First-principles data

compound	symmetry	system	theory	remark	result
Ru2Si	Pnma	randomly placed Si atoms on Ru sites, 6.2 per 100 lattice sites, or 9% of the Ru sites	GGA-PBEsol	-	minimum Si–Si nearest-neighbor distance 2.37 angstrom; closest Si···Ru contact 2.28 angstrom; minimum Ru–Ru nearest-neighbor distance 2.56 angstrom
NiSi	No. 62	randomly distributed Ni_Si substitutional defects, concentration 12% on the silicon sublattice, 6.2 per 100 sites overall	GGA-PBEsol	many defects may have changed form on relaxing; a cell changed shape, which a film might not allow; not fully relaxed	minimum Si–Si nearest-neighbor distance 2.38 angstrom; closest Si···Ni contact 2.13 angstrom; minimum Ni–Ni nearest-neighbor distance 2.25 angstrom
IrSi	Pnma	randomly placed Ir atoms on Si sites, 12.0 per 100 lattice sites, or 24% of the Si sites	GGA-PBEsol	many defects may have changed form on relaxing; a cell changed shape, which a film might not allow	minimum Si–Si nearest-neighbor distance 2.53 angstrom; closest Si···Ir contact 2.30 angstrom; minimum Ir–Ir nearest-neighbor distance 2.47 angstrom
Pd2Si	No. 189	anti-site disordering, chemical long-range order 0.90 on a scale from 0 for random to 1 for ordered	GGA-PBEsol	a cell changed shape, which a film might not allow	minimum Si–Si nearest-neighbor distance 2.48 angstrom; closest Si···Pd contact 2.30 angstrom; minimum Pd–Pd nearest-neighbor distance 2.56 angstrom
Al	No. 225	randomly distributed Si_Al substitutional defects, 2.9 defects per 100 lattice sites	GGA-PBEsol	-	minimum Si–Si nearest-neighbor distance 2.93 angstrom; closest Si···Al contact 2.74 angstrom; minimum Al–Al nearest-neighbor distance 2.75 angstrom
TiSi	No. 62	randomly distributed Si vacancies, concentration 24% on the silicon sublattice, 12.0 per 100 sites overall	GGA-PBEsol	the lattice partly rebuilt itself on relaxing; a cell changed shape, which a film might not allow; not fully relaxed	minimum Si–Si nearest-neighbor distance 2.29 angstrom; closest Si···Ti contact 2.39 angstrom; minimum Ti–Ti nearest-neighbor distance 2.57 angstrom
Ti5Si3	No. 193	randomly distributed Ti vacancies, concentration 10% on the titanium sublattice, 6.2 per 100 sites overall	GGA-PBEsol	-	minimum Si–Si nearest-neighbor distance 2.65 angstrom; closest Si···Ti contact 2.48 angstrom; minimum Ti–Ti nearest-neighbor distance 2.49 angstrom